First-principles data

With r²SCAN+rVV10, we obtain for the etch step CH2F2(g) → CH2F (on 1 O and 1 Zn) + F (on 1 Zn) (CH2F2 breaking its C-F bond) on bare wurtzite ZnO(10-10) (1.34 nm² cell) (remark: charges from the smooth valence density) a q_Bader(reacting Zn) at the TS of 1.30 e, a q_Bader(reacting O) at the TS of -1.17 e, a q_Bader(reacting C) at the TS of 0.86 e and a q_Bader(reacting F) at the TS of -0.67 e.